Task: estimate the r2SCAN+rVV10 result for Nb9Pd25Ge2 in #8 (closely spaced dopants).
Answer: D(E) averaged from about 0.4 eV below to about 0.4 eV above E_F 0.551 states/eV per atom and pair interaction energy (negative = attractive) 1.089 eV

Task: estimate the HSE06 result for the point defect Bi_Sn in Cu10Sn3 in #176 (substitution level 1/6).
Answer: D(E) averaged from about 0.4 eV below to about 0.4 eV above E_F 0.183 states/eV per atom

Task: estimate the HSE06 result for Y8PtSe3S4 in #166.
Answer: D(E) averaged from about 0.4 eV below to about 0.4 eV above E_F 0.395 states/eV per atom

Q: What does r2SCAN+rVV10 give for the neutral point defect Sn_i in NbSnPtS6 in #156 (36-atom simulation cell)?
A: The D(E) averaged from about 0.4 eV below to about 0.4 eV above E_F is 0.226 states/eV per atom.

Task: estimate the OFR2 result for CuTeSe in #198.
Answer: D(E) averaged from about 0.4 eV below to about 0.4 eV above E_F 0.634 states/eV per atom

Task: estimate the r²SCAN result for LaYPd6 in #123.
Answer: D(E) averaged from about 0.4 eV below to about 0.4 eV above E_F 0.353 states/eV per atom

Task: estimate the vdW-DF2 result for ScNiLiAl in #44.
Answer: D(E) averaged from about 0.4 eV below to about 0.4 eV above E_F 0.797 states/eV per atom

Task: estimate the r²SCAN result for the point defect Cd_Sc (site 2 of 5) in Mg3Sc12Zr in #123 (substitution level 1/24).
Answer: D(E) averaged from about 0.4 eV below to about 0.4 eV above E_F 1.479 states/eV per atom

Q: What does r2SCAN-L give for the neutral point defect Va_O in Sc3NbO in #221 (40-atom simulation cell)?
A: The D(E) averaged from about 0.4 eV below to about 0.4 eV above E_F is 1.084 states/eV per atom.

Task: estimate the HSE06 result for the neutral point defect Va_Zn (site 4 of 5) in La2Zn7Ga in #115 (30-atom simulation cell).
Answer: D(E) averaged from about 0.4 eV below to about 0.4 eV above E_F 0.505 states/eV per atom

Task: estimate the optB88-vdW result for LaRu4B4 in P42/n.
Answer: D(E) averaged from about 0.4 eV below to about 0.4 eV above E_F 0.532 states/eV per atom

Q: What does GAM give for the point defect In_Ga (13-fold site) in BaPtPd2Ga4 in #166 (substitution level 1/16)?
A: The D(E) averaged from about 0.4 eV below to about 0.4 eV above E_F is 0.428 states/eV per atom.